## Fe<sub>3</sub>PtNi<sub>2</sub> in C2/m, (100) face, 11.5 Å thin film
PBEsol results
workfunction: 4.31 eV

## SrPbBr<sub>2</sub>I<sub>2</sub> in C2/m, ultrathin sheet, 2-layer slab
PBE+D3(BJ) results
ionization potential: 6.61 eV

## InGa<sub>2</sub>P<sub>2</sub>Sb in P3m1, (11-20) face, 6.1 Å thin film
revPBE results
electron affinity χ: 4.52 eV

## NiCu3 in Fm-3m, Mn substituting for Ni, 1 in 8
PBE results
electronic density of states near the Fermi level (within about 0.4 eV): 0.532 states/eV per atom
spin polarisation in the vicinity of the Fermi level: -8.44 %
total magnetic moment per cell: 3.967 Bohr magnetons
maximum site-projected spin moment: 3.555 Bohr magnetons